| Compound | Space group | Case | Functional | Remark | Result |
|---|---|---|---|---|---|
| amorphous Ga-Zn oxide (Ga:Zn = 2:1) | - | O atom (bonded to 2 Ga and 1 Zn at 1.82 to 2.11 Å), defect-free, quenched sample 3 | r2SCAN meta-GGA | such values missed their lab check; a learned potential made the glass | nuclear quadrupole coupling constant C_Q of ¹⁷O 5.64 MHz; asymmetry parameter η of the electric field gradient tensor 0.49 |
| amorphous indium-gallium oxide (1:2 In:Ga) | - | In atom (bonded to 5 O; 3.12 Å from the defect) at an O vacancy holding one H (charge +1; as H on metal; the missing O was bonded to 2 In and 1 Ga; nearest metals Ga at 1.9 Å, In at 2.7 Å, Ga at 3.0 Å, Ga at 3.2 Å and In at 3.2 Å) | r2SCAN meta-GGA | such values missed their lab check, which had only other elements; a learned potential made the glass | ¹¹⁵In nuclear quadrupole coupling constant (C_Q) 199 MHz; asymmetry parameter η of the electric field gradient tensor 0.73 |
| Sb substituting for Si at the coincidence interface of tetragonal MoSi2(110) with N-terminated WC-type TaN(0001) | - | one solute atom per 0.71 nm², matched at 4:9 surface cells, rotated by 0.1°, TaN strained by 2.8% and 2.5% | r2SCAN meta-GGA | not checked against measurements; an idealized interface, with no sites tried inside the TaN; the solute relaxes over 1 Å off that site | solute segregation energy to the energetically preferred site from a substitutional site in bulk MoSi2 (negative if bound) -1.55 eV |
| uncharged 180° DW, SnS-type monolayer SnGeTe2, top Ge+Te, bottom Sn+Te | - | started on a row with a lower metal, two walls per 10 cells | DFT (PBEsol) | not checked against measurements; the wall may be at a saddle, and functionals differ widely | σ_DW (negative if stripe domains are more stable) 20.08 meV/Å; w_DW from the steepest inter-row gradient 10.3 Å; ratio of the peak polar displacement between domain walls to that of the monodomain layer 0.95 |
| SiFI2 adsorbed at the Si-terminated ZrSi2(021) surface, indexed with c < a < b | - | - | rev-vdW-DF2 | - | net Bader charge of the adsorbate -0.45 e; ΔΦ (after minus before adsorption) at one adsorbate per 0.92 nm² -0.23 eV; highest harmonic wavenumber of the adsorbate 829 cm⁻¹ |
| amorphous multicomponent oxide with In, Ga and Zn cations in a mole ratio of 1:1:4 | - | O atom (bonded to 1 Ga and 2 Zn; 2.86 Å from the defect) at an O vacancy holding two H (charge 0; as two H on metals; the missing O was bonded to 1 In, 1 Ga and 2 Zn; nearest metals Ga at 1.8 Å, Zn at 2.1 Å, In at 2.4 Å, Zn at 2.6 Å and Ga at 3.3 Å) | r2SCAN meta-GGA | not checked against measurements; a learned potential made the glass; with the core hole its sign may differ | O 1s binding energy shift in the initial-state approximation, relative to the O mean in the pristine film 0.04 eV; ΔE_B(O 1s, initial state) with respect to the same site in the defect-free cell -0.01 eV |
| initially clean GaAs(110) after adsorption of 11.8 Cl atoms per nm² | - | removal of one surface atom as GaCl3(g), 1.35 nm² supercell | r2SCAN+rVV10 | not checked against measurements; a rebuilt layer, which a real surface needn't reach; an upper bound | energy cost of removal at the easiest site found, with any ligands abstracted from the surface 0.99 eV |
| the gas-phase ion-pair formation e⁻ + NiH(iPr-amd) → NiH⁻ + iPr-amd⁺ (rearranged) + e⁻ | - | iPr-amd: N,N'-diisopropylacetamidinato | B2GP-PLYP-D3(BJ)//ωB97X-D3(BJ) | not checked against measurements; a ground state's spin is unsure | thermochemical onset at 0 K 8.56 eV |
| bare Ni(111) | - | ordered monolayer of the phosphonic acid C11H26NO3P (R-PO(OH)2 → RPO3H* + ½ H2, R = 11-aminoundecyl), 3.21 molecules per nm², 1 per cell | rev-vdW-DF2 | not checked against measurements; uncertain by about 0.2 μB | coating-induced spin moment change of the ferromagnetic slab 0.3 μB per molecule |
| amorphous indium-zinc oxide (2:1 In:Zn) | - | O atom (bonded to 3 In; 3.34 Å from the defect) at an O vacancy with one H 3.1 Å away (charge -1; as H on metal; the missing O was bonded to 3 In; the metals nearest to the vacant site are In at 1.5 Å, In at 2.1 Å, In at 2.4 Å, Zn at 2.4 Å and In at 3.6 Å) | r2SCAN meta-GGA | not checked against measurements; a learned potential made the glass; it may ionize in a larger cell; metals trap two of the electrons, and in HSE06 such forms are almost never as stable as charge +1; includes a lasting rearrangement of the glass; without the cell's charged background, about 0.2 eV higher per unit of positive charge; with the core hole its sign may differ | O 1s binding energy shift in the initial-state approximation, relative to the O mean in the pristine film -0.11 eV; ΔE_B(O 1s, initial state) with respect to the same site in the defect-free cell 0.10 eV |
| an O vacancy with added N near the interface of orthorhombic Hf0.5Zr0.5O2(100) on amorphous Al2O3 | - | 0.7 Å into the amorphous Al2O3 from interface 1 | r2SCAN meta-GGA | one site in one model; a lower structure may be missing; not checked against measurements | binding energy (positive if bound) relative to a free N atom (Fermi level at mid-gap of orthorhombic Hf0.5Zr0.5O2) 3.29 eV |
| beta-gallium oxide | - | C interstitial (C_i), charge +1, spin 1/2, about C1 symmetry, nucleus: Ga with 6 O at 1.91 to 2.10 Å, 2.76 Å from the atom with the most spin | DD-PBE0 on HSE06 geometries | this charge is never the stable one | ⁶⁹Ga quadrupole coupling constant 14.7 MHz; local spin population from Voronoi analysis 0.007 electrons |
| HfO2:La (Pca2₁, 6.25% cation-site substitution, 1.56% of O sites vacant for charge balance) | - | biaxially strained (-2%) (111) film, single Hf30La2O63 SQS, coherent polarization reversal, O-crossing path through Pbcm (cation planes traversed) | DFT (PBEsol) | the same calculation in r2SCAN+rVV10 missed its lab check; real films switch at far lower fields | intrinsic switching field from the maximum slope of the energy path, forward 16.2 MV/cm; intrinsic E_c from the steepest slope of the path (backward) 16.5 MV/cm |
| cleavage of the Sc–O bond by aqueous HF2⁻ in the Sc(OH)F(H2O)-OSc(OH)2(H2O) cluster model of Sc2O3 | - | 3 added explicit waters, c(etchant) = 1 mol/L, via initial addition of the new group to the metal | LC-ωPBE-D3(BJ)/SMD//B3LYP-D4 | this method missed its lab check; the change with temperature is unreliable; the metal has fewer neighbors than in many solids, so may react far more easily than its film; the metal may hold too few waters; ωB97M-V's barriers on metals are below measured ones; forms with a further bridge, which can be much lower, were left out | decadic logarithm of the Eyring–Polanyi rate per bond in s⁻¹ at 80 °C with etchant at 1 mol dm⁻³ 5.5 |
| bare rutile SnO2(110) | - | reaction Sn* + Hdmae(g) → Sn(dmae)* + H* (on O) (dmae = 2-dimethylaminoethoxide) at a top Sn atom (originally bonded to 5 O), 1.29 nm² cell | r2SCAN+rVV10 | not checked against measurements; a state may be metastable; sensitive to the slab's thickness | energy of reaction for ligand uptake -3.40 eV |
| interstitial O in amorphous In-Ga-Zn oxide (In:Ga:Zn = 2:1:2) | - | at a site where it rests at charge 0 as a peroxide ion, with O bonded to Ga at 1.88 Å, In at 2.24 Å, and O bonded to In at 2.19 Å, In at 2.24 Å, Fermi level at the conduction band minimum, against ½O2 | HSE06 hybrid DFT | a learned potential made the glass; not checked against measurements, and a related check on crystals missed; one site in one model; includes a lasting rearrangement of the glass | charged-state formation energy (q = -2) -0.66 eV |
| hydroxylated monoclinic HfO2(-111) slab carrying 2.3 bridging and 2.3 terminal OH groups per square nanometer | - | band of the rock of CH2 bonded to two C (mixed with the rock of CH3 bonded to C; one mode per cell) at the reacting site after the step O-H* + Ru(EtCp)(dmpd) → O-Ru(EtCp)* + Hdmpd (dmpd = 2,4-dimethylpentadienyl), 1.3 nm² surface cell | rev-vdW-DF2 | such values missed their lab check in r2SCAN+rVV10; the product may have lower forms | harmonic vibrational frequency 768 cm⁻¹ |
| gas-phase protolysis Mo(CH2CHCH2)Cp(CO)2 + HN(CH3)2 → Mo(N(CH3)2)Cp(CO)2 + CH3CHCH2 | - | - | ωB97X-D3(BJ) | - | distance between the newly bonded Mo and N atoms in the first product 1.95 Å; Mayer bond order (MBO) of the newly formed Mo–N bond in the first product 0.90; partial atomic charge (Hirshfeld) on Mo in product 1 0.40 e; H-C bond length in the second product (bond formed by the reaction) 1.10 Å; Mayer bond order of the new H-C bond in the second product 0.96 |
| interstitial H near the interface of Si2N2O on Si(001) | - | 5.6 Å into the Si from interface 1, bonded to 2 Si at charge +1, bonded to 1 Si at charge -1 | HSE06 hybrid DFT | one site in one model; this method missed its lab check | isotropic hyperfine coupling constant A_iso of the 29Si nucleus with the most spin density, charge state 0 -122.6 MHz |
| amorphous In-Ga-Zn oxide (In:Ga:Zn = 1:4:1) | - | O atom (bonded to 1 In and 2 Ga; 2.87 Å from the defect) at an O vacancy holding one H (charge +1; as H on metal; the missing O was bonded to 1 In, 1 Ga and 1 Zn; nearest metals Ga at 1.9 Å, In at 2.1 Å, Zn at 2.2 Å, Ga at 3.5 Å and Zn at 3.6 Å) | r2SCAN meta-GGA | not checked against measurements; a learned potential made the glass; without the cell's charged background, about 0.2 eV higher per unit of positive charge; with the core hole its sign may differ | O 1s binding energy shift in the initial-state approximation, relative to the O mean in the pristine film 0.29 eV; ΔE_B(O 1s, initial state) with respect to the same site in the defect-free cell 0.16 eV |
| bare Si0.5Ge0.5(100), with buckled dimers (p(2×2)) | - | O atom (bonded to C, and to Si of the surface) of intact adsorbed acetylacetone (enol), coverage 0.82 per nm² | r2SCAN+rVV10 | one random arrangement of the alloy | oxygen–carbon bond length 1.38 Å; distance from adsorbate O to the bonded surface Si atom 1.69 Å; height relative to the topmost heavy atom of the surface before adsorption 1.1 Å |
| 2H-tungsten diselenide | P6_3/mmc | Ta–H defect pair (Ta_W–H_i), 2H polytype, at the measured lattice, charge 0, atom: Ta with 1 H at 1.98 Å, 6 Se at 2.55 to 2.59 Å and 2 W at 3.27 Å, part of the defect | r2SCAN meta-GGA | - | ground-state Bader charge of Ta 1.57 e |
| boron nitride (BN) | - | B primary knock-on atom (PKA), h-BN structure, bonded to 3 N, 192-atom cell, 0 K, r2SCAN+rVV10 lattice parameters, PKA direction [-0.54 -0.46 1 0.4] in four-index notation, 43° off-bond, 0.8 Å impact parameter on the B atom 5.0 Å ahead, individual trajectory, recoil energy 32.6 eV | r2SCAN molecular dynamics | - | final N_int + N_off-site + N_antisite 3; N_repl (same-species replacements) 0.00; final displacement of the primary knock-on atom 4.0 Å |
| a 2-atom Co cluster on bare α-MoO3(010) | - | lowest form found, unreacted with the surface | HSE06+D3(BJ)//r2SCAN+rVV10 | the same calculation in r2SCAN+rVV10 missed its lab check; may include a change of the surface itself; an atom lies within the surface | energy released per atom on forming the adsorbed cluster from free gas-phase atoms (positive if exothermic) 3.13 eV |
| the gas-phase abstraction B(CH3)3 + Br → B(CH2)(CH3)2 + HBr | - | - | r2SCAN-D4//ωB97X-D3(BJ) | - | ΔH of reaction at 298 K 21.1 kJ/mol |
| titanium (Ti) | P6_3/mmc | Cr_i diffusion | r2SCAN meta-GGA | - | μ(Cr) in the lowest-energy state 0 μB; relaxation volume Ω_rel of the lowest-energy state 13.6 Å3; shortest Cr-Ti distance in the lowest-energy state 1.93 Å |
| low quartz (silica) | - | P–H defect pair (P_Si–H_i), total magnetic moment 1 μB for q = -1 and 0 μB for q = -2, metastable configuration at q = -2 | HSE06 hybrid DFT | one charge is never the lowest (negative U); the pair isn't bound at some charges | mass-weighted displacement ΔQ between charge states -1 and -2 6.06 amu^½ Å; maximum displacement of any atom between the q = -1 and q = -2 geometries 0.81 Å |
| hexagonal gallium nitride | - | Fe–N defect pair (Fe_Ga–N_i), defect charge 0, total spin 2, approximate point group Cs | r2SCAN on HSE06 geometries | - | N↑ − N↓ summed over all Fe atoms 3.26 electrons; N↑ − N↓ summed over all Ga atoms 0.09 electrons; N↑ − N↓ summed over all N atoms 0.66 electrons |
| clean Si(111)-(2×2) adatom–rest-atom surface | - | surface Si atom (bonded to 3 Si, and to In of the adsorbate; 1.1 Å below the adsorbate-free surface's top heavy atom) beside reacted InMe3 (split into CH3In (on Si) and 2 × CH3 (on Si)), adsorbate coverage of 0.65 per nm² | PBEsol ΔSCF on r2SCAN+rVV10 geometries | its lab check passed, but had no case like this; the real surface's full reconstruction is left out; other products may be lower | E_B(Si 2p3/2) (adsorbate-free surface E_vac = 0, calibrated to one experimental line) 103.78 eV; Si 2p3/2 binding energy shift relative to the substrate peak -0.45 eV |
| a 3-atom Ta cluster on monolayer MoTe2 | - | lowest form found, unreacted with the surface | rev-vdW-DF2 | the same calculation in r2SCAN+rVV10 missed its lab check; rests on an intact structure that is metastable against reacting with the surface | cluster binding energy per atom vs. separated adatoms on the surface (positive = bound) 2.36 eV; ΔE for detaching one adatom to infinite separation on the surface 4.16 eV; energy per atom relative to the bulk metal 3.67 eV; energy released per atom on forming the adsorbed cluster from free gas-phase atoms (positive if exothermic) 4.59 eV |
| aqueous-phase Ge–O bond scission in the cluster model Ge(GeH3)(OH)2–OGeH3 of native GeOx, etchant H3PO4 | - | 3 added explicit waters, c(etchant) = 1 mol/L, along the associative path | ωB97M-V/C-PCM//B3LYP-D4 | this method missed its lab check; the change with temperature is unreliable | decadic logarithm of the Eyring–Polanyi rate per bond in s⁻¹ at 80 °C with etchant at 1 mol dm⁻³ 2.3; decadic logarithm of the Eyring–Polanyi rate per bond in s⁻¹ at 160 °C with etchant at 1 mol dm⁻³ 2.1 |
| protonolysis reaction SiHF2N(CH3)2(g) + HF(g) → SiF3N(CH3)2(g) + H2(g) | - | - | ωB97X-D3(BJ) | - | distance between the newly bonded Si and F atoms in the first product 1.58 Å; Mayer bond order (MBO) of the newly formed Si–F bond in the first product 1.15; partial atomic charge (Hirshfeld) on Si in product 1 0.60 e; newly formed H–H bond length in the second product 0.76 Å; bond order (Mayer) of the H-H bond created in the second product 1.00 |